Calculated properties

Formula, Symmetry, Functional, Result
Ta₇Mo, R3̄m, r2SCAN meta-GGA, average DOS within approximately ±0.2 eV of the Fermi level 1.086 states/eV per atom
Mg2Zn2CdO5, Imm2, r2SCAN meta-GGA, electron effective mass m* 0.26 m_e